Simulation summary

We ran r2SCAN meta-GGA on an O atom (bonded to 3 In and 1 Zn; 3.52 Å from the defect) at interstitial H (charge +1; as a hydroxyl; nearest metals Zn at 2.2 Å, Ga at 2.4 Å, Zn at 2.6 Å, Zn at 2.7 Å and In at 2.7 Å) in amorphous InGaZnO4 (cooled at 270 K/ps) (remark: not checked against measurements; a learned potential made the glass; without the cell's charged background, about 0.2 eV higher per unit of positive charge; with the core hole its sign may differ) and found that its initial-state O 1s binding-energy shift (relative to its element's mean in the defect-free film) is 0.25 eV and its initial-state O 1s binding-energy shift (relative to the same atom without the defect) is 0.07 eV.